## Sr2CoPd3Ga4 in P-4m2
PBEsol+SOC results
average DOS within approximately ±0.2 eV of the Fermi level: 0.589 states/eV per atom
largest local magnetic moment (spin contribution): 0.740 μ_B
magnitude of the largest atomic orbital magnetic moment: 0.057 μ_B

## monoclinic Ag₂NiCu₂Al₅ in Cm
vdW-DF2 results
average DOS within approximately ±0.2 eV of the Fermi level: 0.235 states/eV per atom

## monoclinic HgInAs in C2/m, +1.2% uniaxial strain along [001]
DFT (PBEsol) results
average DOS within approximately ±0.2 eV of the Fermi level: 0.335 states/eV per atom
applied uniaxial stress (σ > 0 for tension): 0.721 GPa

## rhombohedral Sn₂PSe₂ in R3̄m, -1.6% uniaxial strain along [11-20]
r2SCAN+D3(BJ) results
average DOS within approximately ±0.2 eV of the Fermi level: 0.221 states/eV per atom
strain energy per atom: 2.058 meV per atom
applied uniaxial stress (σ > 0 for tension): -1.783 GPa

## monoclinic Sr₂SnRuO₆ in C2/m
r2SCAN-L results
average DOS within approximately ±0.2 eV of the Fermi level: 0.437 states/eV per atom
near-E_F spin polarization: -99.98 %
largest local magnetic moment (spin contribution): 1.403 μ_B

## tetragonal La₂Ir₃GaSi₄ in P4̄m2, at 3 GPa
r2SCAN meta-GGA results
average DOS within approximately ±0.2 eV of the Fermi level: 0.581 states/eV per atom

## cubic ZrPd₃ in Pm3̄m
SCAN results
average DOS within approximately ±0.2 eV of the Fermi level: 0.358 states/eV per atom
Fermi-surface average of v_F: 2.744 10⁵ m/s

## tetragonal Hf₃VCo₄ in P4/mmm, +1% biaxial strain in the (001) plane
DFT (PBEsol) results
average DOS within approximately ±0.2 eV of the Fermi level: 1.071 states/eV per atom
near-E_F spin polarization: 12.74 %
largest local magnetic moment (spin contribution): 0.970 μ_B
strain energy per atom: 1.982 meV per atom
average in-plane normal stress (+ tensile, − compressive): 2.286 GPa

## monoclinic InAlPSb in P2₁/m, +1% biaxial strain in the (001) plane
DFT-LDA results
average DOS within approximately ±0.2 eV of the Fermi level: 0.339 states/eV per atom

## tetragonal CsFeSb in P4/nmm, at 8 GPa
DFT-LDA results
average DOS within approximately ±0.2 eV of the Fermi level: 1.039 states/eV per atom
largest local magnetic moment (spin contribution): 1.270 μ_B

## InGe2Te3 in Immm, +3% biaxial strain in the (001) plane
HISS+SOC results
average DOS within approximately ±0.2 eV of the Fermi level: 0.341 states/eV per atom

## Re2MoSe2Te4 in P3m1
rVV10 results
average DOS within approximately ±0.2 eV of the Fermi level: 0.616 states/eV per atom
near-E_F spin polarization: 24.20 %
largest local magnetic moment (spin contribution): 0.638 μ_B

## orthorhombic Cu₂Se₃ in Cmcm, +2.4% biaxial strain in the (010) plane
r2SCAN+rVV10 results
average DOS within approximately ±0.2 eV of the Fermi level: 0.488 states/eV per atom
strain energy per atom: 5.010 meV per atom
average in-plane normal stress (+ tensile, − compressive): 1.586 GPa

## monoclinic Cu₂ZnSnSe₂Te₂ in C2
DFT (PBEsol) results
average DOS within approximately ±0.2 eV of the Fermi level: 0.082 states/eV per atom

## BaZnCd6 in P4/mmm
DFT (PBEsol) results
average DOS within approximately ±0.2 eV of the Fermi level: 0.473 states/eV per atom

## rhombohedral HfTa₂VC₃ in R3m, +1% biaxial strain in the (0001) plane
r2SCAN meta-GGA results
average DOS within approximately ±0.2 eV of the Fermi level: 0.690 states/eV per atom
strain energy per atom: 2.965 meV per atom
average in-plane normal stress (+ tensile, − compressive): 4.041 GPa

## tetragonal LaPdAuSn₂ in P4/nmm, +0.75% uniaxial strain along [110]
r2SCAN meta-GGA results
average DOS within approximately ±0.2 eV of the Fermi level: 0.390 states/eV per atom
strain energy per atom: 0.282 meV per atom
applied uniaxial stress (σ > 0 for tension): 0.493 GPa

## cubic Sc₂Ti₆N in Fm3̄m, -3% uniaxial strain along [001]
optB86b-vdW results
average DOS within approximately ±0.2 eV of the Fermi level: 1.280 states/eV per atom

## rhombohedral Cu₃InSnBi in R3
OFR2 results
remark: doubtful
average DOS within approximately ±0.2 eV of the Fermi level: 0.459 states/eV per atom

## tetragonal Sc₅RhNi₄ in P4/mmm
r2SCAN meta-GGA results
average DOS within approximately ±0.2 eV of the Fermi level: 0.571 states/eV per atom

## trigonal Sn₃S₄Te₂ in P3m1, +2% biaxial strain in the (0001) plane, other dimensions held
SCAN+rVV10 results
average DOS within approximately ±0.2 eV of the Fermi level: 0.234 states/eV per atom
strain energy per atom: 7.376 meV per atom
average in-plane normal stress (+ tensile, − compressive): 2.273 GPa

## cubic TiCo₄Pt in F4̄3m, -1% biaxial strain in the (111) plane
DFT (PBEsol) results
average DOS within approximately ±0.2 eV of the Fermi level: 1.507 states/eV per atom
near-E_F spin polarization: -69.20 %
largest local magnetic moment (spin contribution): 1.420 μ_B
magnetocrystalline anisotropy energy (MAE, easy axis positive): 0.064 meV per atom
MAE density (easy axis if positive): 0.876 MJ/m³
orbital part of the moment on the most strongly magnetic element: 0.050 μ_B

## rhombohedral Y₂Ga₂Se in R3̄m, +3% biaxial strain in the (0001) plane
LAK results
average DOS within approximately ±0.2 eV of the Fermi level: 0.229 states/eV per atom

## Ni2SnSb in P-6m2
AM05 results
average DOS within approximately ±0.2 eV of the Fermi level: 0.486 states/eV per atom
Fermi-surface average of v_F: 6.638 10⁵ m/s

## orthorhombic MgZnLa₂Ge₂ in Immm
SOGGA results
average DOS within approximately ±0.2 eV of the Fermi level: 0.554 states/eV per atom

## monoclinic YHfFe₂CGe₂ in Cm
mBEEF results
average DOS within approximately ±0.2 eV of the Fermi level: 0.442 states/eV per atom

## tetragonal Ba₂Au₆SiGe in P4mm, at 8 GPa
mBEEF results
remark: doubtful: the k-mesh, or the interpolation on it, may be too coarse
average DOS within approximately ±0.2 eV of the Fermi level: 0.399 states/eV per atom

## Cu2In3Sn in Cmmm
DFT (PBEsol) results
average DOS within approximately ±0.2 eV of the Fermi level: 0.420 states/eV per atom

## monoclinic CrPb in P2₁
DFT (PBEsol) results
average DOS within approximately ±0.2 eV of the Fermi level: 0.591 states/eV per atom
largest local magnetic moment (spin contribution): 3.322 μ_B

## rhombohedral Ti₃NiS₆ in R3̄, +1.6% biaxial strain in the (0001) plane, other dimensions held
DFT (PBEsol) results
average DOS within approximately ±0.2 eV of the Fermi level: 0.371 states/eV per atom
strain energy per atom: 4.852 meV per atom
average in-plane normal stress (+ tensile, − compressive): 3.221 GPa

## hexagonal Pt₂In in P6₃/mmc
r2SCAN+SOC results
average DOS within approximately ±0.2 eV of the Fermi level: 0.289 states/eV per atom

## tetragonal Zr₅WZn₂ in I4/mmm
WC results
average DOS within approximately ±0.2 eV of the Fermi level: 1.088 states/eV per atom